According to HSE06@PBE, ZnIn2SiO6 (space group R-3) has a calculated minimum vertical band gap of 3.210 eV.